[r2SCAN+rVV10] Y7Cu2Te2 in Imm2, (010) surface: E_vac − E_F = 3.6 eV
[DFT-r2SCAN] Th₅As₄Se in Immm, (011) facet: E_vac − E_F = 3.2 eV
[DFT-r2SCAN] Pd₇MnGe₂ in I4/mmm, (001) facet: E_vac − E_F = 4.5 eV
[DFT-r2SCAN] Fe₄Ge in I4/m, (310) facet: E_vac − E_F = 4.7 eV
[DFT-r2SCAN] IrMnBr₆ in C2/m, (100) facet: E_vac − E_F = 6.3 eV
[DFT-r2SCAN] AlNb₃C₂ in P6₃/mmc, (101̄0) facet: E_vac − E_F = 4.0 eV
[DFT-r2SCAN] ReBiO₄ in Cmcm, (102) facet: E_vac − E_F = 4.7 eV
[DFT-r2SCAN] Hg₆Th in R3̄, (112̄0) facet: E_vac − E_F = 4.1 eV
[DFT-r2SCAN] Tm2CdGe2 in P4/mbm, (310) surface: E_vac − E_F = 3.8 eV
[DFT-r2SCAN] NiTi₂Zr in Cmcm, (111) facet, nonmagnetic calculation: E_vac − E_F = 3.2 eV
[DFT-r2SCAN] Cd₃Ni₂Dy₂ in Cmmm, (010) facet, nonmagnetic calculation: E_vac − E_F = 3.6 eV
[DFT-r2SCAN] Hf₃YN₄ in P6₃/mmc, (101̄0) facet: E_vac − E_F = 3.0 eV